compound	space group	system	method	radial distance R of the 4 nearest O atoms from Pd [angstrom]	k_stretch(Pd–O) for the 4 nearest O atoms [eV/Å²]	d(Pd–O) for the 5th–6th nearest O atoms [angstrom]	Pd–O stretching force constant for the 5th to 6th nearest O atoms [eV/Å²]
beta-Ga2O3	C2/m	Pd on Ga's site, octahedral Ga site, charge +1	HSE06 hybrid DFT	1.98	11.7	2.01	9.1